## Ta2Si4C5Ge [P3m1, #156]
rev-vdW-DF2 results
density of states within about 0.4 eV of the Fermi level: 0.283 states/eV per atom